At the G0W0 with the Bethe-Salpeter equation (from r²SCAN) level, TlTeF5 (space group Pnma, no. 62) shows a lowest direct exciton energy (G0W0+BSE) of 6.72 eV and a calculated exciton binding energy included in the optical gap of 1.30 eV. At the G0W0 with the Bethe-Salpeter equation (from r²SCAN) level, LuMoO4F (space group P21/c) shows a lowest direct exciton energy (G0W0+BSE) of 4.53 eV and a calculated exciton binding energy included in the optical gap of 1.95 eV. According to G0W0 with the Wannier-Mott model (from r²SCAN), BaSi2As2 (space group P4_2mc, no. 105) (remark: with the binding by the Wannier-Mott model) has a lowest direct exciton energy (G0W0+BSE) of 1.12 eV. At the G0W0 with the Bethe-Salpeter equation (from r²SCAN) level, Si2O3F2 (space group P321, no. 150) shows a lowest direct exciton energy (G0W0+BSE) of 9.32 eV and a calculated exciton binding energy included in the optical gap of 1.73 eV. According to G0W0 with the Bethe-Salpeter equation (from r²SCAN), strontium tetraborate (SrB4O7) (space group Pnma, no. 62) has a lowest direct exciton energy (G0W0+BSE) of 9.59 eV and a calculated exciton binding energy included in the optical gap of 1.01 eV. At the G0W0 with the Bethe-Salpeter equation (from r²SCAN) level, C10N2SeF6 (space group P2_1, no. 4) shows a lowest direct exciton energy (G0W0+BSE) of 2.99 eV and a calculated exciton binding energy included in the optical gap of 1.12 eV. According to G0W0 with the Bethe-Salpeter equation (from r²SCAN), CaLaThB3N6 (space group P-1, no. 2) has a lowest direct exciton energy (G0W0+BSE) of 3.45 eV. At the G0W0 with the Bethe-Salpeter equation (from r²SCAN) level, ScGaAl2O6 (space group Cm, no. 8) shows a lowest direct exciton energy (G0W0+BSE) of 6.20 eV and a calculated exciton binding energy included in the optical gap of 0.62 eV. At the G0W0 with the Bethe-Salpeter equation (from r²SCAN) level, BaPdO2 (space group R-3, no. 148) shows a lowest direct exciton energy (G0W0+BSE) of 2.07 eV and an E_b (lowest singlet exciton, G0W0 QP levels) of 1.11 eV. At the G0W0 with the Bethe-Salpeter equation (from r²SCAN) level, SrHgSb2O7 (space group P4_122, no. 91) shows a lowest direct exciton energy (G0W0+BSE) of 2.66 eV and a calculated exciton binding energy included in the optical gap of 0.26 eV. According to G0W0 with the Wannier-Mott model (from r²SCAN), Ag2GeS3 (space group Cmc2_1, no. 36) (remark: with the binding by the Wannier-Mott model) has a lowest direct exciton energy (G0W0+BSE) of 1.75 eV. According to G0W0 with the Bethe-Salpeter equation (from r²SCAN), TlCaF5 (space group C2/c, no. 15) has a lowest direct exciton energy (G0W0+BSE) of 5.59 eV and a calculated exciton binding energy included in the optical gap of 1.69 eV. According to G0W0 with the Bethe-Salpeter equation (from r²SCAN), scandium niobate (ScNbO4) (space group I4_1md, no. 109) has a lowest direct exciton energy (G0W0+BSE) of 3.90 eV and a calculated exciton binding energy included in the optical gap of 0.65 eV. According to G0W0 with the Bethe-Salpeter equation (from r²SCAN), Ba2PdO3 (space group Immm, no. 71) has a lowest direct exciton energy (G0W0+BSE) of 1.79 eV and an E_b (lowest singlet exciton, G0W0 QP levels) of 0.46 eV. According to G0W0 with the Bethe-Salpeter equation (from r²SCAN), SnP2S6 (space group R3, no. 146) has a lowest direct exciton energy (G0W0+BSE) of 2.43 eV and a calculated exciton binding energy included in the optical gap of 0.34 eV. According to G0W0 with the Bethe-Salpeter equation (from r²SCAN), LiSi3BO8 (space group P-1, no. 2) has a lowest direct exciton energy (G0W0+BSE) of 8.65 eV and a calculated exciton binding energy included in the optical gap of 0.91 eV. At the G0W0 with the Bethe-Salpeter equation (from r²SCAN) level, NaAlVO4F (space group C2/c, no. 15) shows a lowest direct exciton energy (G0W0+BSE) of 3.76 eV and a calculated exciton binding energy included in the optical gap of 2.36 eV. At the G0W0 with the Bethe-Salpeter equation (from r²SCAN) level, fergusonite YNbO4 (space group C2/c) shows a lowest direct exciton energy (G0W0+BSE) of 4.95 eV and a calculated exciton binding energy included in the optical gap of 0.94 eV.